Simulation summary

* Al1 Fe1 Mn1 Nb1 (F-43m), neutral Al antisite on the Fe site, cell size N_atoms = 32: r²SCAN density of electronic states g(E) within roughly 0.4 eV on either side of the Fermi level 0.546 states/eV per atom, spin polarisation in the vicinity of the Fermi level -32.29 %, net μ_spin per cell 36.77 μB, largest local spin magnetic moment μ_spin 3.401 μB